{"formula": "InGaZnO4:Tl (R3m) at a doping concentration of 7.7×10²⁰ cm⁻³ (6.25% of Zn replaced)", "case": "Ga and Zn on separate crystal planes, periodically arranged neutral dopants, cell fixed to the undoped r2SCAN one, spin-orbit interaction omitted", "xc": "LAK on r2SCAN geometries", "remark": "the same calculation in HSE06 missed its lab check", "calculated change in Eg on adding as many electrons to the undoped host in jellium [eV]": 0.010, "increase in the optical gap ΔEg,opt (undoped host, equal electron density in jellium) [eV]": 0.990, "optical mass m_opt with the donors replaced by host atoms and jellium at the same free-electron count [m_0]": 0.393, "unscreened ωp of the jellium-compensated pristine host at equal electron concentration [eV]": 1.64}
{"formula": "clean α-Al2O3(0001) slab", "case": "surface O atom (bonded to 3 Al, and to Ga of the adsorbate; 0.1 Å below the adsorbate-free surface's top heavy atom; one of 3 alike) beside intact adsorbed GaCl3, adsorbed at a surface density of 0.73 × 10¹⁴ per cm²", "xc": "r2SCAN ΔSCF on r2SCAN+rVV10 geometries", "remark": "its lab check passed, but had no case like this", "O 1s core ionization energy (relative to the vacuum level of the surface with no adsorbate, calibrated using one experimental peak) [eV]": 536.35, "XPS chemical shift of O 1s from the substrate component [eV]": 1.01, "O 1s core-level shift excluding final-state screening, relative to the same line of the substrate [eV]": 0.99, "ΔBE_final(O 1s) vs. substrate peak [eV]": 0.02}
{"formula": "4H-SiC", "case": "vacancy–Ge defect pair (Va_C–Ge_Si), hexagonal Si site plus cubic (k) C site, M(q = -1) = 1 μ_B, M(q = -2) = 0 μ_B", "xc": "HISS", "remark": "such barriers missed their lab check, and real ones can be far lower", "ΔEb for electron capture, q = -1 (classical, from potential energy curves along the configuration coordinate) [eV]": 0.02, "Eb (Marcus), electron capture, q = -1 [eV]": 0.01, "Marcus barrier height for hole trapping at the defect with charge -2 [eV]": 1.87}
{"formula": "zb-AlN:Be,Zr with Be on 25% and Zr on 25% of cation sites", "case": "fully relaxed, single Al24Be12Zr12N48 SQS", "xc": "r²SCAN", "remark": "not checked against measurements", "unit-cell dimension a [Å]": 4.449}
{"formula": "amorphous Ga-Zn-O with Ga:Zn = 5:1", "case": "O atom (bonded to 3 Ga; 2.35 Å from the defect) at interstitial H (charge -1; as H on metal; nearest metals Ga at 1.6 Å, Ga at 2.3 Å, Ga at 2.6 Å, Ga at 3.0 Å and Ga at 3.2 Å)", "xc": "r²SCAN", "remark": "not checked against measurements; a learned potential made the glass; usually not the lowest form at this charge; without the cell's charged background, about 0.2 eV higher per unit of positive charge; with the core hole its sign may differ", "O 1s XPS binding energy shift (initial-state approximation) referenced to the mean of all O sites in the defect-free film [eV]": -0.02, "initial-state oxygen 1s core-electron binding energy minus that of the same atom without the defect [eV]": -0.19}
{"formula": "the gas-phase addition WOF4 + N2H4 → W(NH2NH)(OH)F4", "xc": "ωB97X-D3(BJ)", "reaction zero-point energy change ΔE_ZPE [kJ/mol]": 6.2}
{"formula": "initially bare rutile GeO2(110), after replacing 1.9 O per nm² by 2 Br each", "case": "removal of one surface atom as GeBr4(g), 1.07 nm² cell", "xc": "rev-vdW-DF2//r2SCAN+rVV10", "remark": "not checked against measurements; an upper bound; sensitive to the slab's thickness", "energy required for removal at the least strongly held site found, any ligands being taken from the surface [eV]": 2.27}
{"formula": "m-HfO2", "case": "N–Zr defect pair (N_i–Zr_Hf), charge +2, spin 1/2, about C1 symmetry, nucleus: Hf with 7 O at 2.03 to 2.43 Å, 3.28 Å from the atom with the most spin", "xc": "DD-PBE0 on HSE06 geometries", "remark": "the isotropic part lacks core polarization", "¹⁷⁷Hf Fermi contact hyperfine interaction [MHz]": 10.4, "dipolar ¹⁷⁷Hf hyperfine coupling constant T (A∥ = a_iso + 2T) [MHz]": 1.22}
{"formula": "NH2/NH-terminated β-Si3N4(0001) (6.0 and 6.0 nm⁻², respectively)", "case": "reaction N-SiH2(NEt2)* + N2H4 → N-SiH2(NHNH2)* + HNEt2 (co-reactant's ligand exchange; following N-H* + SiH2(NEt2)2 → N-SiH2(NEt2)* + HNEt2; the grafted Si is bonded to one NH of the surface), in-plane supercell area of 1.50 nm²", "xc": "transition-state theory on HSE06-D3(BJ)//r2SCAN+rVV10 with a CCSD(T) cluster correction", "remark": "r2SCAN+rVV10 missed its lab check on barriers", "common logarithm of the reaction rate in s⁻¹ per open site under 1 Torr of reactant gas at 100 °C": -13.7, "common logarithm of the reaction rate in s⁻¹ per open site under 1 Torr of reactant gas at 200 °C": -10.4, "common logarithm of the reaction rate in s⁻¹ per open site under 1 Torr of reactant gas at 300 °C": -8.3, "common logarithm of the reaction rate in s⁻¹ per open site under 1 Torr of reactant gas at 400 °C": -6.7, "log10 of the rate constant (s⁻¹) for reaction from the adsorbed state at 100 °C": -8.3, "log10 of the rate constant (s⁻¹) for reaction from the adsorbed state at 200 °C": -4.0}
{"formula": "amorphous In-Ga-Zn oxide (In:Ga:Zn = 1:1:2)", "case": "O atom (bonded to 2 In and 2 Zn; 3.52 Å from the defect) at two interstitial H from a split H2 (charge 0; as one H on metal and a hydroxyl; the metals nearest to either H are Zn at 1.6 Å, Zn at 2.5 Å, In at 2.6 Å, In at 2.6 Å and In at 2.8 Å)", "xc": "r²SCAN", "remark": "such values missed their lab check; a learned potential made the glass", "¹⁷O quadrupole coupling constant (C_Q) [MHz]": 2.19, "quadrupolar asymmetry": 0.66}
{"formula": "sphalerite ZnTe", "case": "Sn dopant on a Zn site, overall spin moment 0 μB when the defect charge is +2, 1 μB when it is +1", "xc": "r²SCAN", "remark": "from an extrapolated curve; such barriers missed their lab check, and real ones can be far lower", "ΔEb for electron capture, q = +2 (classical, from potential energy curves along the configuration coordinate) [eV]": 0.99}
{"formula": "MoS2", "case": "recoiling Mo atom, 2H polytype, bonded to 6 S, 150-atom cell at 0 K, at r2SCAN+rVV10's lattice, kicked along [0.69 0.31 -1 -0.51], 31° from pointing at a bonded neighbour, on a line that passes 1.2 Å from the S atom 2.1 Å ahead, one trajectory after a recoil of 22.6 eV", "xc": "r2SCAN molecular dynamics", "E_kin of the PKA at 6.38 fs [eV]": 20.18, "E_kin of the PKA at 9.98 fs [eV]": 16.97, "E_kin of the PKA at 13.95 fs [eV]": 12.95, "E_kin of the PKA at 20.81 fs [eV]": 8.23, "E_kin of the PKA at 30.35 fs [eV]": 6.07, "E_kin of the PKA at 46.3 fs [eV]": 5.10}
{"formula": "BN", "sg": "No. 216", "case": "Ce dopant on a B site", "xc": "r2SCAN with HSE06 band edges", "remark": "not checked against measurements", "highest thermodynamically stable charge state [e]": 1, "q_min (lowest stable charge state) [e]": 0.00}
{"formula": "the second transition state in the aqueous cleavage of the Si-N bond of Si(NH2)F2-NHSiH3 (a cluster model of silicon nitride) by HF with HCl", "case": "3 further explicit waters, etchant at 1 mol/L, its parts already together, associative path; at this point: 2 H transfers", "xc": "B3LYP-D4/C-PCM", "r(Si–N_leaving) [Å]": 1.772, "magnitude of the imaginary frequency ν‡ [cm⁻¹]": 856}
{"formula": "RuTi", "sg": "No. 221", "case": "F interstitial defect, in 1 bar HF + 1 bar H2, provided no compound precipitates", "xc": "r2SCAN+rVV10 on rescaled r2SCAN geometries", "remark": "not checked against measurements", "base-10 logarithm of the solid solubility of fluorine at 100 °C in atoms per matrix atom": -49.4, "base-10 logarithm of the solid solubility of fluorine at 400 °C in atoms per matrix atom": -29.1, "base-10 logarithm of the solid solubility of fluorine at 800 °C in atoms per matrix atom": -19.6}
{"formula": "Mg-doped SiGe (F-43m, 6.25% of Si sites substituted, 1.5×10²¹ cm⁻³)", "case": "ordered alloy supercell, periodic charge-neutral doping, pristine r2SCAN lattice constants, SOC not included", "xc": "TASK on r2SCAN geometries", "remark": "not checked against measurements", "εv − εF for the undoped host with a jellium background at matched hole concentration [eV]": 0.739}
{"formula": "the gas-phase ligand exchange HfF4 + SiCl4 → HfClF3 + SiCl3F", "xc": "transition-state theory with Eckart tunneling on CCSD(T)//ωB97X-D3(BJ)", "remark": "not checked against measurements; part of the path wasn't followed, so the barrier may be higher; its basis overbinds saddles with such heavy atoms, so the barrier is probably too low", "log10(k∞/cm³ molecule⁻¹ s⁻¹) at 100 °C": -21.2, "log10(k∞/cm³ molecule⁻¹ s⁻¹) at 200 °C": -19.8, "log10(k∞/cm³ molecule⁻¹ s⁻¹) at 300 °C": -18.9, "log10(k∞/cm³ molecule⁻¹ s⁻¹) at 400 °C": -18.2}
{"formula": "clean Mo(110)", "case": "band of the bend of OH bonded to three Mo (the higher in wavenumber of 2 such; one mode per cell) at the reacting site after the step H2O → OH* + H* (H2O dissociates at a bond to H), in-plane cell area of 1.1 nm²", "xc": "rev-vdW-DF2", "remark": "such values missed their lab check in r2SCAN+rVV10; the product may have lower forms", "band position (harmonic approximation) [cm⁻¹]": 588}
{"formula": "interstitial H near the SiO2/(001) Si interface compressed biaxially by 1.5%", "case": "1.4 Å into the amorphous SiO2 from interface 1, bonded to 1 Si at charge +1, bonded to 1 O at charge -1, Fermi level at the VBM of Si, against H2 molecules", "xc": "HISS", "remark": "one site in one model; its rebonding leaves an atom further out short of a bond; the H stays a proton, with its electrons on the stack's own atoms; not checked against measurements", "defect formation energy E_f for q = 0 [eV]": 0.87, "defect formation energy E_f for q = -1 [eV]": 2.31}
{"formula": "the first transition state in the aqueous cleavage of the Ge-O bond of Ge(OH)3-OH by water", "case": "3 further explicit waters, in pure water, associative path; at this point: Ge-O forms", "xc": "ωB97M-V/SMD//B3LYP-D4", "Ge-O Wiberg bond order (bond to the leaving group)": 0.72, "IAO partial charge of the central Ge [e]": 1.76, "intrinsic atomic orbital (IAO) charge of the departing oxygen [e]": -0.84, "Wiberg index for the partially formed Ge-O bond": 0.17}
{"formula": "amorphous In-Ga oxide (In:Ga = 1:2)", "case": "In atom (bonded to 4 O and 1 H; to 5 O without the defect; 2.12 Å from the defect) at an O vacancy with two H 3.5 and 4.1 Å away (charge 0; as two H on metals; the missing O was bonded to 1 In and 2 Ga; the metals nearest to the vacant site are Ga at 2.0 Å, In at 2.0 Å, Ga at 2.3 Å, In at 3.0 Å and In at 3.5 Å)", "xc": "r²SCAN", "remark": "such values missed their lab check, which had only other elements; a learned potential made the glass; the sign means little, as η is near 1", "¹¹⁵In quadrupolar coupling constant C_Q [MHz]": -231, "quadrupolar asymmetry": 1}
{"formula": "O vacancy with added S near the interface of HfO2/SiO2 on Si0.75Ge0.25(001) strained to Si", "case": "on the amorphous SiO2 side, 0.1 Å from interface 1 between SiO2 and the top (001) face of Si0.75Ge0.25", "xc": "HSE", "remark": "one site in one model; not checked against measurements", "Eb(S) at constant q = 0 (vs. free S atom, Eb > 0 means bound) [eV]": 3.65, "S binding energy Eb (free-atom reference, EF at the Si0.75Ge0.25 VBM, positive = bound) [eV]": 3.65, "sulfur binding energy referenced to the isolated atom (Fermi energy at the center of the Si0.75Ge0.25 bandgap, positive if favorable) [eV]": 3.65, "binding energy relative to an isolated S atom with the Fermi level at the conduction band minimum of Si0.75Ge0.25 (positive = bound) [eV]": 3.65}
{"formula": "clean InAs(110)", "case": "Cl atom (in ClMoO2; bonded to Mo) of the adsorbed product of the step MoO2Cl2 → MoO2Cl* + Cl*, adsorbed at a surface density of 0.64 × 10¹⁴ per cm²", "xc": "r2SCAN ΔSCF on r2SCAN+rVV10 geometries", "remark": "its lab check passed, but had no case like this; the product may have lower forms; less sure, as electrons probably drifted into a level that the hole pulls down", "Cl 2p3/2 core ionization energy (relative to the vacuum level of the surface with no adsorbate, calibrated using one experimental peak) [eV]": 204.15}
{"formula": "amorphous Si2N2O terminated with 1.7 NH2, 3.4 OH and 3.4 NH groups per nm²", "case": "etch step (*N)(*O)2Si(NH2) + H2O(g) → (*O)2Si(NH2)(OH) + *NH (H2O breaking the Si-N back bond), Si site, starting coordination 2 O (1.63, 1.64 Å) + 2 N (1.71, 1.72 Å), rupture of the 1.72 Å bond, lateral cell area 1.18 nm²", "xc": "transition-state theory on rev-vdW-DF2//r2SCAN+rVV10", "remark": "r2SCAN+rVV10 missed its lab check on barriers; a higher saddle may lie on the way; its edge-sharing tetrahedra may be unusually reactive; one patch of a glass that a learned potential made; one site of one small amorphous model; the surface is metastable, as it has a lower form", "log10 of the elementary-step rate per free surface site in s⁻¹ from the gas at p = 1 Torr and T = 250 °C": -4.7, "log10 of the elementary-step rate per free surface site in s⁻¹ from the gas at p = 1 Torr and T = 600 °C": -2.1, "log10 of the rate constant in s⁻¹ for reaction from the adsorbed state at 25 °C": -11.6, "log10 of the rate constant in s⁻¹ for reaction from the adsorbed state at 250 °C": -1.3, "log10 of the rate constant in s⁻¹ for reaction from the adsorbed state at 600 °C": 4.2}
{"formula": "amorphous In-Ga oxide (In:Ga = 1:1)", "case": "In atom (bonded to 6 O; to 5 O without the defect; 2.67 Å from the defect) at two interstitial H from a split H2 (charge 0; as one H on metal and a hydroxyl; the metals nearest to either H are In at 1.8 Å, Ga at 2.3 Å, In at 2.7 Å, In at 2.7 Å and In at 2.8 Å)", "xc": "HSE06 on r2SCAN geometries", "remark": "such values missed their lab check, which had only other elements; a learned potential made the glass", "¹¹⁵In quadrupolar coupling constant C_Q [MHz]": -292}
{"formula": "amorphous In-Zn-O with In:Zn = 2:1", "case": "Zn atom (bonded to 5 O; 2.90 Å from the defect) at interstitial H (charge -1; as H on metal; nearest metals Zn at 1.8 Å, In at 1.9 Å, Zn at 2.3 Å, Zn at 2.9 Å and In at 3.5 Å)", "xc": "r²SCAN", "remark": "such values missed their lab check; a learned potential made the glass; usually not the lowest form at this charge", "⁶⁷Zn quadrupole coupling C_Q (eQV_zz/h) [MHz]": -22.3, "quadrupolar asymmetry": 0.52}
{"formula": "protonolysis reaction TaBr5 + (CH3)2NNH2 → Ta(CH3N(CH3)NH)Br4 + HBr in the gas phase", "xc": "ωB97M-V//ωB97X-D3(BJ)", "Eckart tunneling coefficient of the highest-lying transition state at 100 °C": 1, "Eckart tunneling coefficient of the highest-lying transition state at 200 °C": 1, "Eckart tunneling coefficient of the highest-lying transition state at 300 °C": 1, "Eckart tunneling coefficient of the highest-lying transition state at 400 °C": 1}
{"formula": "monoclinic Ga2O3", "case": "Zn–Ge defect pair (Zn_Ga–Ge_Ga), most favourable atomic arrangement for each defect charge", "xc": "DD-r2SCAN", "remark": "the supercell may bias an open shell's anisotropy; not checked against measurements", "rate of change of the formation energy with equibiaxial tensile strain in (001), charge +1, Fermi level at the top of the valence band [meV/%]": -71, "first derivative of the defect formation energy with respect to tensile strain, [100] uniaxial stress, q = +1, Fermi level pinned at the top of the valence band [meV/%]": -40}
{"formula": "model 2 of an amorphous SiO2 film on amorphous InGaZnO4", "case": "In atom (bonded to 4 O at 2.12 to 2.41 Å; 3.2 Å from the defect's centre; 1.1 Å into the amorphous InGaZnO4 from the interface) at an O vacancy with 2 N in place of 2 O beside it (charge +5; spin moment 1 μB; 4.0 Å into the amorphous InGaZnO4 from the interface) in a stack", "xc": "HSE", "remark": "one small model of the interface; includes a wider rearrangement of the stack; an unsure alignment; atoms move off their sites; the defect has rebonded away from its first site", "IAO partial charge on In in the ground state [e]": 0.96}
{"formula": "gaseous SiClI2", "case": "name: chlorodiiodosilyl radical", "xc": "G0W0@ωB97X-D3(BJ)//ωB97X-D3(BJ)", "remark": "not checked against measurements", "electron binding energy of occupied level 13, numbered downward from the highest with degenerate levels taken together [eV]": 16.4, "electron binding energy of occupied level 14, numbered downward from the highest with degenerate levels taken together [eV]": 16.9, "electron binding energy of occupied level 15, numbered downward from the highest with degenerate levels taken together [eV]": 21.5, "electron binding energy of occupied level 16, numbered downward from the highest with degenerate levels taken together [eV]": 22.1, "electron binding energy of occupied level 17, numbered downward from the highest with degenerate levels taken together [eV]": 25.8}
{"formula": "ZB GaAs", "case": "W interstitial defect, charge +3, spin 3/2, about Td symmetry, nucleus: Ga with 4 As at 2.43 to 2.51 Å, 4.73 Å from the atom with the most spin, mean of 12 alike", "xc": "r2SCAN on HSE06 geometries", "atomic spin population (Voronoi partitioning) [electrons]": 0.006}
{"formula": "reaction SiH3CH3* → CH3* + SiH3* on Si-terminated tetragonal WSi2(112) precovered with 4.8 CH3 per nm²", "case": "in-plane cell area 1.24 nm²", "xc": "harmonic transition-state theory on r2SCAN+rVV10//rev-vdW-DF2", "remark": "the same calculation in rev-vdW-DF2 missed its lab check on clean surfaces' barriers; the surface itself rearranges; the layer rearranges into a higher form than its reference, and a lower one may exist; DFT didn't follow the whole path; further bonds break past the saddle", "log10 k_fwd (s⁻¹) at 200 °C": -7.2, "log10 k_fwd (s⁻¹) at 300 °C": -4.1, "log10 k_fwd (s⁻¹) at 400 °C": -2.0, "log10 of the reverse rate coefficient in s⁻¹ per surface site at 300 °C, for unit coverages of the reacting species": 5.3, "log10 of the reactive sticking probability at 300 °C, assuming no blocking by the layer": -17.4}